Calculated properties

Crystal; Space group; Case; Theory; Remark; Result; experiment
orthorhombic Al4HfTiO10 (aluminum hafnium titanium oxide); Amm2, No. 38; -; DFT (LDA); -; volume 10.3 Å^3/atom; -
rhombohedral Sc3In2Al2N7 (scandium indium aluminum nitride); R-3m, No. 166; +2% (0001) biaxial strain; DFT (LDA); -; calculated direct band gap 1.196 eV; -
tetragonal Nb2Zn intermetallic; I4/mcm, No. 140; -; HISS; -; calculated E_gap 0.00 eV; -
Mn3FeAg2Al6; I4mm; -; DFT-PBEsol; -; "N(E) within ~0.4 eV of EF 0.622 states/eV per atom; degree of spin polarisation around EF -45.21 %; GH 56.54 GPa; VRH Young's modulus 148.4 GPa; max. Γ phonon freq. (computed cell) 377.4 cm-1; largest on-site spin moment 2.096 Bohr magnetons"; -
monoclinic GaBrI2; Cm, No. 8; -; r²SCAN+D3(BJ); -; enthalpy of formation -0.92 eV per atom; -
Cd4SSe2Te; R3m; -; hybrid DFT (HSE06); -; volume 29.6 Å^3/atom; -
two-layer pseudowollastonite (CaSiO3); -; +1% (001) biaxial strain; DFT-PBEsol; without LO-TO splitting; highest optical phonon frequency at Γ 1141 cm-1; -
trigonal CaAgCl3 (calcium silver chloride); P-31m, No. 162; -; r²SCAN+D4; -; electron band mass 0.62 mₑ; -
AgSnGaF6; P3; -; rVV10; -; "crystal density 5.485 g/cm³; mean nearest-neighbor separation 2.059 Å; a 5.675 Å; cell length c 4.454 Å; Ag-site bond length averaged over the 6 nearest neighbours 2.536 Å"; -
rhombohedral Ti2CAs; R3m, No. 160; -; DFT-PBEsol; -; enthalpy of formation -0.94 eV per atom; -
rhombohedral In3GaSe2S2; R3m, No. 160; +3% axial strain along [11-20] at fixed cross-section; DD-RSH-CAM+SOC; -; calculated E_gap 1.50 eV; -
tetragonal Rh2PdAl3 intermetallic; P4/mmm, No. 123; -; PET-OMAD-S (machine-learned potential); -; lowest Γ-point phonon frequency excluding acoustic modes (imaginary reported as negative) 95.94 cm-1; -
hexagonal IrB (iridium boride); P-6m2, No. 187; -; DFT-PBEsol; -; volume 10.6 Å^3/atom; -
rhombohedral CsBrI2; R-3m, No. 166; -; hybrid DFT (HSE06); -; calculated E_gap 2.46 eV; -
Ta2Nb7; C2/m; -; vdW-DF3-opt2; -; N(E) within ~0.2 eV of EF 1.497 states/eV per atom; -
monoclinic NiCo5 intermetallic; P2/m, No. 10; -; DFT (r2SCAN); -; "N(E) within ~0.2 eV of EF 0.900 states/eV per atom; degree of spin polarisation around EF -71.02 %; largest on-site spin moment 1.977 Bohr magnetons"; -
trigonal Sr2CoZnO2Se2; P3m1, No. 156; -1.5% axial strain along [11-20] at fixed cross-section; r²SCAN+rVV10; not the ground state; total magnetic moment per atom 0.38 μB per atom; -
rhombohedral CsBa2O6I; R3, No. 146; -; DFT-PBEsol; doubtful; harmonic average of the effective mass of holes over crystal directions 3.600 mₑ; -
rhombohedral Al5Bi2As2Sb; R3m, No. 160; -; rSCAN; doubtful: the gap is so narrow that the bands may be inverted; electron band mass 0.07 mₑ; -
L21 TaCo2Ga; -; -2.4% (001) biaxial strain; DFT-PBEsol; without LO-TO splitting; highest optical phonon frequency at Γ 225 cm-1; -
orthorhombic BaSnO3 (barium tin oxide); Cmcm, No. 63; -; DFT (r2SCAN); without LO-TO splitting; highest optical phonon frequency at Γ 651 cm-1; BaSnO3 (cubic perovskite, Pm-3m): highest zone-centre phonon 723 cm⁻¹ (single crystal, LO3 mode, flux-grown, far-IR spectroscopy)
tetragonal TaPd intermetallic; P4/nmm, No. 129; -; DFT-PBEsol; -; "in-plane ρλ product 9.697 10⁻¹⁶ Ω m²; product of resistivity and electron mean free path along the c direction 18.29 10⁻¹⁶ Ω m²"; -
tetragonal RbLiMgS2 (rubidium lithium magnesium sulfide); I-4m2, No. 119; -; MACE-MPA-0+D3(BJ) (machine-learned potential); -; bulk modulus B 25 GPa; -
orthorhombic TiW3B4 (titanium tungsten boride); Pmm2, No. 25; -; DFT-PBEsol; -; ρ(300 K) 16.3 μΩ·cm; -